DFT results

At the rev-vdW-DF2 level, CoCp2 adsorbed on bare Ru(0001) (coverage 0.99 per nm², intact) shows a shortest C_ads–Ru_surf bond distance of 2.33 Å.